Computed values

Hf2Te3 (C2/m, monoclinic) | r²SCAN+rVV10 | N_5d(EF) of Hf in states/(eV·Hf atom): 0.77 | N_5s(EF) of Te in states/(eV·Te atom): 0.008 | N_5p(EF) of Te in states/(eV·Te atom): 0.090
RaSrYNbO6 (C2/c, monoclinic) | r²SCAN | EFG Vzz (Ra): 4.57 ×10²¹ V/m² | asymmetry parameter η of the Ra EFG tensor: 0.31 | EFG Vzz (Sr): -5.24 ×10²¹ V/m² | asymmetry parameter η of the Sr EFG tensor: 0.42 | absolute value of the nuclear quadrupole coupling constant of strontium: 38.6 MHz | Sr NQR frequency ν_NQR (highest line): 6.35 MHz
Zr13Bi3 (Amm2, orthorhombic) | r²SCAN | unscreened plasma frequency: 2.26 eV | Fermi-surface rms average of vF: 2.18 ×10⁵ m/s | ρλ: 22.5 ×10⁻¹⁶ Ω m² | plasma frequency along the direction where it is lowest: 1.41 eV | maximum plasma frequency: 2.67 eV | ρ0λ along the best axis: 16.7 ×10⁻¹⁶ Ω m²
CsSrGaS3 (Cmcm, orthorhombic) | r²SCAN+rVV10 shifted to the HSE06 gap | long-wavelength refractive index: 2.02 | electronic dielectric constant: 4.08 | index of refraction at 589 nm: 2.10 | birefringence in the long-wavelength limit: 0.047 | birefringence at 589 nm: 0.063 | Vd: 17